First-principles data

isolated Cu adatom at an Al-alloyed B-type step edge on Cu(111) (Al in alternate edge sites) | RPBE (remark: the added element's arrangement is assumed) | E(step foot) − E(terrace): -0.551 eV